Simulation summary

hybrid DFT (HSE06) predicts that CuBeGaSe3 (space group Cm) has a theoretical least direct gap of 1.79 eV, a theoretical band gap with spin-orbit coupling of 1.77 eV, a density of 5.16 g/cm³ and an energy above competing phases of 28 meV/atom.

HSE06+D3 predicts that rhombohedral lithium hafnium chloride (Li2HfCl6) (space group R-3, #148) has a theoretical least direct gap of 5.56 eV, a theoretical band gap with spin-orbit coupling of 5.33 eV, a density of 3.47 g/cm³ and an energy above competing phases of -26 meV/atom.

hybrid DFT (HSE06) predicts that tetragonal Ba4Sb2Te (space group I-42d, #122) has a theoretical least direct gap of 1.58 eV and a theoretical band gap with spin-orbit coupling of 1.38 eV.

hybrid DFT (HSE06) gives orthorhombic rhodium tantalum oxide (RhTaO4) (space group Pna21, #33) a theoretical least direct gap of 2.98 eV and a theoretical band gap with spin-orbit coupling of 2.91 eV.

hybrid DFT (HSE06) predicts that tetragonal silver copper aluminum telluride (AgCuAl2Te4) (space group I-4, #82) has a theoretical least direct gap of 2.13 eV and a theoretical band gap with spin-orbit coupling of 1.91 eV.

r2SCAN+U predicts that LiMnP3O9 (space group P212121) has a theoretical least direct gap of 4.80 eV.

hybrid DFT (HSE06) gives pyrochlore Y2Ge2O7 (space group Fd-3m, #227) a theoretical least direct gap of 5.41 eV, a density of 5.97 g/cm³ and an energy above competing phases of 11 meV/atom.

DFT (r2SCAN) predicts that TlVO3 (space group C2/c) has a theoretical least direct gap of 2.67 eV.

hybrid DFT (HSE06) gives rhombohedral gadolinium scandium oxide (GdScO2) (space group R-3m, #166) a theoretical least direct gap of 0.84 eV.

r2SCAN+rVV10 predicts that tetragonal magnesium titanium platinum antimonide (MgTiPt2Sb2) (space group I-42d, #122) has a theoretical least direct gap of 0.86 eV.

hybrid DFT (HSE06) gives Sn3SiO4(PO4)2 (space group P212121) a theoretical least direct gap of 5.22 eV and a theoretical band gap with spin-orbit coupling of 5.21 eV.

hybrid DFT (HSE06) predicts that triclinic CsTeOF5 (space group P1, #1) has a theoretical least direct gap of 5.07 eV and a theoretical band gap with spin-orbit coupling of 5.04 eV.

hybrid DFT (HSE06) gives tetragonal ZnBeSi2As4 (space group I-4, #82) a theoretical least direct gap of 1.76 eV and a theoretical band gap with spin-orbit coupling of 1.65 eV.

hybrid DFT (HSE06) gives trigonal AlSiCN (space group P3m1, #156) a theoretical least direct gap of 5.39 eV.

r2SCAN+U gives orthorhombic vanadium oxide (VO) (space group Cmcm, #63) a theoretical least direct gap of 2.54 eV.

hybrid DFT (HSE06) gives monoclinic Ba2(SO4)2·H2O (space group P21/m, #11) a theoretical least direct gap of 7.42 eV.

hybrid DFT (HSE06) predicts that tetragonal dysprosium protactinium oxide (DyPaO4) (space group I41/a, #88) (remark: 4f levels left out) has a theoretical least direct gap of 4.78 eV.

hybrid DFT (HSE06) predicts that In9B28N37 (space group P3) has a theoretical least direct gap of 0.66 eV and a theoretical band gap with spin-orbit coupling of 0.66 eV.

hybrid DFT (HSE06) predicts that 2H-YCuO2 (space group P63/mmc) has a theoretical least direct gap of 4.08 eV.

hybrid DFT (HSE06) gives LiMg2AlTe4 (space group Pmn21) a theoretical least direct gap of 3.43 eV and a theoretical band gap with spin-orbit coupling of 2.98 eV.

hybrid DFT (HSE06) gives tetragonal TmLaO2Te (space group I4mm, #107) (remark: 4f levels left out) a theoretical least direct gap of 2.99 eV and a theoretical band gap with spin-orbit coupling of 2.07 eV.

DFT (r2SCAN) gives orthorhombic OsSiAsP (space group Pnma, #62) a theoretical least direct gap of 0.97 eV.

hybrid DFT (HSE06) gives monoclinic Al2CaSiN4 (space group P21, #4) a theoretical least direct gap of 4.14 eV.

HSEsol gives monoclinic rubidium calcium niobium oxide (Rb3Ca2NbO6) (space group C2/m, #12) a theoretical least direct gap of 5.04 eV, a density of 4.70 g/cm³ and an energy above competing phases of 49 meV/atom.